formula, space group, case, method, remark, substitution energy [eV]
BaH2At, Cm, "Te substituting for At (22-fold site), 1 in 8", optB86b-vdW, doubtful: it includes the strain energy of another functional's geometry, 1.73